Calculated properties

Formula & Symmetry & Case & Theory & Result \\
\hline
In2Te3 & Cc & gap: G0W0, wavelength: 589, thickness: 500 & an independent-particle absorption spectrum (r2SCAN+rVV10, shifted to G0W0's gap) & theoretical optical absorption edge minus bandgap 0.16 eV; n(589 nm) 3.64; birefringence at 589 nm 0.162 \\
Cs₃PdO₂ & P4₂/mnm & gap: HSE06, wavelength: 589, thickness: 500 & an independent-particle absorption spectrum (r2SCAN, shifted to HSE06's gap) & theoretical optical absorption edge minus bandgap 1.78 eV; n(589 nm) 2.06; birefringence at 589 nm 0.152 \\
Ag₂CdO₄ & I4₁/a & gap: HSE06, wavelength: 589, thickness: 500 & an independent-particle absorption spectrum (r2SCAN, shifted to HSE06's gap) & theoretical optical absorption edge minus bandgap 0.03 eV; n(589 nm) 3.22; birefringence at 589 nm 0.395 \\
Ni₃O₄ & Cmmm & gap: own, wavelength: 589, thickness: 500 & r2SCAN+U & theoretical optical absorption edge minus bandgap 0.49 eV; theoretical Kane energy EP of the lowest direct interband transition 0.00 eV; n(589 nm) 3.35; birefringence at 589 nm 0.746 \\